{"compound": "interstitial H in amorphous InGaZnO4 (cooled at 3 K/ps)", "system": "charge +1, as a hydroxyl whose O is bonded to Ga at 2.04 Å, Zn at 2.16 Å, In at 2.18 Å, with the next O 1.71 Å from H", "method": "DFT (r2SCAN)", "remark": "a learned potential made the glass; this method's wavenumbers just missed their lab check", "harmonic ν(O-H) [cm⁻¹]": 3007, "r(O–H) [Å]": 1.001, "H Bader charge [e]": 0.61}